DFT results

polar Pca2₁ HfO2 containing Er on 6.25% of cation sites together with compensating O-site vacancies on 1.56% of O sites (clamped to the polar phase's (111) plane at +2% biaxial strain, in its own lowest orientation, one quasi-random Hf30Er2O63 cell) was studied in r²SCAN+rVV10, where its effective coordination number of Er equals 6.3, its mean bond length of Er equals 2.262 Å, its effective coordination number of Hf equals 6.6, its mean bond length of Hf equals 2.138 Å, its effective coordination number of O equals 3.4 and its mean bond length of O equals 2.143 Å.